* H2O2 adsorbed on Mo(110) precovered with 12.5 CO per nm², 1.12 nm² cell: r²SCAN+rVV10//rev-vdW-DF2 (remark: the same calculation in rev-vdW-DF2 missed its lab check on clean surfaces) E_ads (negative if bound) -1.06 eV
* HBr adsorbed on amorphous Si3N4 with 4.3 F and 4.3 NH per nm², 0.86 intact molecules per nm²: HSE06-D3//r²SCAN+rVV10 (remark: not checked against measurements; one small patch, and a learned potential made the glass; the surface is metastable, as it has a lower form; at best metastable, as a reacted form is lower in r2SCAN+rVV10) adsorption energy E_ads (negative = exothermic) -0.45 eV
* W(NtBu)2(NMe2)2 adsorbed on amorphous Al2O3 with 7.2 F per nm², 0.45 intact molecules per nm²: HSE06-D3//r²SCAN+rVV10 (remark: not checked against measurements; one small patch, and a learned potential made the glass; the surface is metastable, as it has a lower form) adsorption energy E_ads (negative = exothermic) -2.26 eV
* MeOH adsorbed on Si(100)-(2×1), with one Br on each dimer atom, coverage 0.85 per nm², intact: RPBE-D3//r²SCAN+rVV10 (remark: not checked against measurements) adsorption energy E_ads (negative = exothermic) -0.23 eV
* CO2 on Ir(211) with 9.1 preadsorbed CO per nm², A = 1.09 nm²: optB88-vdW//rev-vdW-DF2 (remark: the same calculation in rev-vdW-DF2 missed its lab check on clean surfaces) E_ads (negative if bound) -0.29 eV
* SiCl4 adsorbed on Si-terminated Mo3Si(110) precovered with 16.3 O per nm², 1.35 nm² cell: optB88-vdW//rev-vdW-DF2 (remark: the same calculation in rev-vdW-DF2 missed its lab check on clean surfaces; the surface itself rearranges; the layer rearranges into a lower form than its reference; the search may have missed a lower arrangement of the layer; may include a further rebuilding of the surface) E_ads (negative if bound) -0.58 eV, change in E_ads with respect to the pristine surface (positive = less strongly bound) -0.04 eV
* acetic acid adsorbed on hydroxylated monoclinic ZrO2(001), with 7.5 bridging OH per nm², 0.93 intact molecules per nm²: ωB97M-V//r²SCAN+rVV10 (remark: not checked against measurements; at best metastable, as a reacted form is lower in r2SCAN+rVV10) adsorption energy E_ads (negative = exothermic) -1.30 eV
* SiH3CH3 on Co/Si-terminated CoSi(100) in the presence of preadsorbed chlorine (8.5 × 10¹⁴ atoms/cm²), A = 1.17 nm²: RPBE//rev-vdW-DF2 (remark: the same calculation in rev-vdW-DF2 missed its lab check on clean surfaces; the surface itself rearranges) E_ads (negative if bound) 0.15 eV
* atomic N adsorbed on AlN(10-10), with one F on each top Al and one H on each top N, adsorbate loading of 1.08 per nm²: rev-vdW-DF2//r²SCAN+rVV10 (remark: not checked against measurements; a bond of the surface opens) adsorption energy E_ads (negative = exothermic) -2.22 eV, adsorption energy E_ads, with ½ E(N2) as the adsorbate reference 2.93 eV
* RuCp2 adsorbed on Ru(10-15) precovered with 1.8 (Cp) per nm², A = 1.69 nm²: r²SCAN+rVV10//rev-vdW-DF2 (remark: the same calculation in rev-vdW-DF2 missed its lab check on clean surfaces; an adsorbate's ring lies on the surface, and has nearly left its metal) E_ads (negative if bound) -2.94 eV
* TaCl5/fluorinated β-Ga2O3(010) (F_t 2.9 nm⁻², F_br 8.7 nm⁻²), 0.73 intact molecules per nm²: ωB97M-V//r²SCAN+rVV10 (remark: not checked against measurements; the surface is metastable, as it has a lower form) adsorption energy E_ads (negative = exothermic) -2.10 eV
* Ni(CH2CHCH2)2* on Ni/Si-terminated NiSi(111) precovered with 5.2 CH3/nm², A = 1.16 nm²: rev-vdW-DF2 (remark: this method missed its lab check on clean surfaces) E_ads (negative if bound) -0.48 eV
* GaMe3 adsorbed on Ge(110), with one H on each top Ge atom, coverage 0.74 per nm², intact: r²SCAN+rVV10 (remark: not checked against measurements) adsorption energy E_ads (negative = exothermic) -0.44 eV
* MoO2Cl2 adsorbed on fluorinated hexagonal La2O3(0001), with 15.0 F per nm², coverage 0.83 per nm², intact: RPBE-D3//r²SCAN+rVV10 (remark: not checked against measurements; one of several forms of this termination; the surface is metastable, as it has a lower form) adsorption energy E_ads (negative = exothermic) -0.69 eV
* C2H4 adsorbed on GaN(0001), with OH on three in four of the top Ga atoms and H2O on the rest, coverage 0.95 per nm², intact: r²SCAN+rVV10 (remark: not checked against measurements; the slab has an unscreened polarization field; the surface is metastable, as it has a lower form) adsorption energy E_ads (negative = exothermic) -0.29 eV
* CH3 adsorbate on a tetragonal WSi2(112) slab with Si termination and a pre-existing O adlayer of 12.9 atoms nm⁻², A = 1.24 nm²: optB88-vdW//rev-vdW-DF2 (remark: the same calculation in rev-vdW-DF2 missed its lab check on clean surfaces; the surface itself rearranges; may include a further rebuilding of the surface) E_ads (negative if bound) -2.62 eV, change in E_ads with respect to the pristine surface (positive = less strongly bound) 0.25 eV
* N2O on Rh(111) with 3.0 preadsorbed PF3 per nm², A = 1.01 nm²: RPBE//rev-vdW-DF2 (remark: the same calculation in rev-vdW-DF2 missed its lab check on clean surfaces) E_ads (negative if bound) -0.01 eV, change in E_ads with respect to the pristine surface (positive = less strongly bound) -0.24 eV
* RuF4 adsorbed on C-precovered (7.4 nm⁻²) Al-terminated RuAl(100), A = 1.07 nm²: rev-vdW-DF2 (remark: this method missed its lab check on clean surfaces; the surface itself rearranges; the layer rearranges into a lower form than its reference; the search may have missed a lower arrangement of the layer) E_ads (negative if bound) -7.97 eV, change in E_ads with respect to the pristine surface (positive = less strongly bound) 0.42 eV
* CoCp2 adsorbed on fluorinated rutile TiO2(110), with 5.2 terminal F and 5.2 bridging F per nm², coverage 0.87 per nm², intact: HSE06-D3//r²SCAN+rVV10 (remark: not checked against measurements; a self-trapped state could be lower; the gap nearly closes, so it's sensitive to the cell and method; depends on the slab's thickness; the surface is metastable, as it has a lower form) adsorption energy E_ads (negative = exothermic) -2.29 eV
* Al(C2H5)2Cl at Al-terminated ZrAl3(110) (D0₂₃ phase): r²SCAN+rVV10//rev-vdW-DF2 (remark: the same calculation in rev-vdW-DF2 missed its lab check; some starts fell apart, so it may be short-lived) E_ads (negative if bound) -1.77 eV, formation energy w.r.t. Al(s) + CH4(g) + HCl(g) + H2(g) 0.25 eV
* CH3CHCH2 adsorbed on a PtSi(011) slab (axes b < a < c), Si-terminated and precovered with 15.8 Si per nm², A = 1.58 nm²: optB88-vdW//rev-vdW-DF2 (remark: the same calculation in rev-vdW-DF2 missed its lab check on clean surfaces; the surface itself rearranges; the search may have missed a lower arrangement of the layer) E_ads (negative if bound) -1.96 eV, change in E_ads with respect to the pristine surface (positive = less strongly bound) -0.25 eV